Calculated properties

At the r²SCAN level, a Zn atom (bonded to 4 O; 2.72 Å from the defect) at an O vacancy (charge 0; the missing O was bonded to 1 Ga and 2 Zn; nearest metals Zn at 1.6 Å, Zn at 1.6 Å, Ga at 2.4 Å, Zn at 2.7 Å and Zn at 2.8 Å) in amorphous Ga-Zn oxide (Ga:Zn = 1:5) (remark: not checked against measurements; a learned potential made the glass; with the core hole its sign may differ) shows a Zn 1s BE shift (initial state only) vs. mean Zn BE of the defect-free film of -0.19 eV and an initial-state Zn 1s core-level shift (CLS) from the same atom's binding energy in the pristine structure of 0.12 eV.
At the r²SCAN level, a Zn atom (bonded to 4 O; 3.44 Å from the defect) at interstitial H (charge +1; as a hydroxyl; nearest metals Ga at 2.5 Å, In at 2.5 Å, Ga at 2.8 Å, Zn at 2.9 Å and In at 2.9 Å) in amorphous oxide with a metal composition of In:Ga:Zn = 2:1:3 (remark: not checked against measurements; a learned potential made the glass; without the cell's charged background, about 0.2 eV higher per unit of positive charge; with the core hole its sign may differ) shows a Zn 1s BE shift (initial state only) vs. mean Zn BE of the defect-free film of 0.18 eV and an initial-state Zn 1s core-level shift (CLS) from the same atom's binding energy in the pristine structure of -0.01 eV.